{"compound": "freestanding (011)-oriented HfO2 thin film 8 cation layers thick, cut from the ferroelectric orthorhombic Pca2_1 phase", "system": "polar axis c, bare", "method": "r²SCAN+rVV10", "remark": "not checked against measurements; includes the effect of the field from its faces' net charge; it may have no barrier to the lower form; only metastable", "slab energy in excess of the bulk crystal divided by the total area of both surfaces [J/m^2]": 2.156, "energy measured from that of the bulk P21/c monoclinic structure [meV per cation]": 669.5, "ΔE above the lowest-energy configuration found for the same film [meV per cation]": 104}